First-principles data

gaseous AlHEt2, name: diethylhydridoaluminium by CCSD(T)//ωB97X-D3(BJ) (remark: not checked against measurements; the ion is at best metastable) => adiabatic electron affinity EA_ad 0.15 eV, VDE of the anion 0.82 eV
gaseous CrS2⁻, quartet, anion of: chromium disulfide by ωB97X-D3(BJ) => distance from central Cr to ligand S 2.096 Å, angle S-Cr-S 171 degrees